Computed values

formula  space group  observed  functional  result
WRe14Ru  P-6m2  -  r²SCAN  crystallographic density D_x 20.40 g cm⁻³; energy relative to competing phases 33 meV per atom; cohesive energy 7.48 eV atom⁻¹; density of states at the Fermi level 0.61 per eV per atom
SnGeSeS  P21/m  -  r2SCAN+rVV10  crystallographic density D_x 5.18 g cm⁻³; energy relative to competing phases 26 meV per atom; cohesive energy 3.69 eV atom⁻¹
VO2 (vanadium dioxide)  I4/m, no. 87  VO2 (P21/c): density = 4.65 g/cm³  r2SCAN+U  crystallographic density D_x 3.82 g cm⁻³; energy relative to competing phases 88 meV per atom; density of states at the Fermi level 0.09 per eV per atom
C2CoNd  Cc, no. 9  -  r²SCAN  crystallographic density D_x 7.31 g cm⁻³; energy relative to competing phases -90 meV per atom; density of states at the Fermi level 0.15 per eV per atom
FeNiPt2  P4/mmm, no. 123  density = 15.39 g/cm³ (ferronickelplatinum, calculated from X-ray cell)  r²SCAN  crystallographic density D_x 15.50 g cm⁻³; cohesive energy 5.40 eV atom⁻¹; density of states at the Fermi level 0.977 per eV per atom
Ge2O6Ti  P4_2/mnm, no. 136  -  r2SCAN+U  crystallographic density D_x 5.50 g cm⁻³; energy relative to competing phases 29 meV per atom
W4FeB4  Immm  -  r²SCAN  crystallographic density D_x 14.65 g cm⁻³; energy relative to competing phases 39 meV per atom; cohesive energy 7.15 eV atom⁻¹; density of states at the Fermi level 0.30 per eV per atom
Na3Li2BaNbNiAs4  P1  -  r²SCAN  crystallographic density D_x 4.25 g cm⁻³; energy relative to competing phases 35 meV per atom; cohesive energy 3.33 eV atom⁻¹
full-Heusler BiLi2Tl  -  -  r2SCAN+rVV10  crystallographic density D_x 7.92 g cm⁻³; energy relative to competing phases 10 meV per atom; cohesive energy 2.45 eV atom⁻¹; density of states at the Fermi level 0.00 per eV per atom
NiO4Sr3  I4/mmm, no. 139  -  r2SCAN+rVV10  crystallographic density D_x 5.49 g cm⁻³; energy relative to competing phases 138 meV per atom; cohesive energy 5.23 eV atom⁻¹
Be7Ni12  R-3, no. 148  -  r²SCAN  crystallographic density D_x 7.10 g cm⁻³; energy relative to competing phases 146 meV per atom; cohesive energy 4.52 eV atom⁻¹; density of states at the Fermi level 0.68 per eV per atom
BBe2O6V  C2, no. 5  -  r²SCAN  crystallographic density D_x 3.32 g cm⁻³; energy relative to competing phases 163 meV per atom; cohesive energy 6.09 eV atom⁻¹